Computed values

Crystal & System & Theory & Shortest Cu–Cu bond length [angstrom] & Maximum Cu–Cu bond length [angstrom] & Copper–oxygen bond distance to the adsorbate [angstrom] \\
\hline
uncovered (111) face of copper & surface Cu atom (bonded to 9 Cu, and to O of the adsorbate; 0.1 Å above the adsorbate-free surface's top heavy atom) beside intact adsorbed EtCOOH, coverage 1.14 per nm² & r2SCAN+rVV10 & 2.53 & 2.57 & 2.06 \\